{"compound": "α-cristobalite SiO2(101) with 4.9 single silanols per nm²", "system": "band of the antisymmetric deformation of CH3 bonded to Hf (2 modes per cell) at the reacting site after the step O-H* + HfCp2Me2 → O-Hf(C5H5)2Me* + CH4, 1.6 nm² cell", "method": "r2SCAN+rVV10", "remark": "such values missed their lab check in r2SCAN+rVV10; the product may have lower forms", "harmonic wavenumber (intensity-weighted mean) [cm-1]": 1447, "harmonic wavenumber with D in place of H [cm-1]": 1050}